Task: estimate the r2SCAN molecular dynamics result for one impact of a neutral 50 eV Ar atom on fluorine-terminated silicon (100) in the 2×1 reconstruction (one F at each end of every dimer) (perpendicular impact 0.1 Å from the middle of the biggest gap between the top atoms, trajectory 1.89 Å from Si 1.2 Å under the top and 0.15 Å from Si 2.5 Å under the top, substrate T = 0 K) (remark: not checked against measurements; the slab is thin for this impact; one trajectory, not a mean).
Answer: kinetic energy of the Si ejected from the back 23.63 eV and exit angle of the Si ejected from the back (from the normal) 10 degrees